interstitial oxygen near the interface between amorphous SiO2 and the underlying amorphous InGaZnO4, 5.1 Å into the amorphous InGaZnO4 from interface 1, bonded to 1 O at charge +2, bonded to 1 Ga + 1 In + 1 Zn at charge 0 / TASK (remark: one site in one model; a metastable level in HSE06; the glass itself may hold the carrier; includes a wider rearrangement of the stack; the defect moves or rebonds away from this site; its depth differs with its charge; the same calculation in HSE06 missed its lab check) / (+1/0) charge transition level above the a-InGaZnO4 VBM 0.53 eV
C_O-H complex near the a-HfO2/a-InGaZnO4 interface, 6.7 Å into the amorphous InGaZnO4 from interface 1 / HISS (remark: one site in one model; a metastable level in HSE06; the passivant doesn't stay bonded at the defect; includes a wider rearrangement of the stack; an unsure charge correction; its depth differs with its charge; the same calculation in HSE06 missed its lab check) / (+4/+3) charge transition level above the a-InGaZnO4 VBM 1.81 eV
substitutional N on an O site near the amorphous Al2O3/amorphous InGaZnO4 interface, 2.5 Å into the amorphous InGaZnO4 from interface 1 / TASK (remark: one site in one model; includes a wider rearrangement of the stack; the same calculation in HSE06 missed its lab check) / (+5/-1) charge transition level above the a-InGaZnO4 VBM 1.09 eV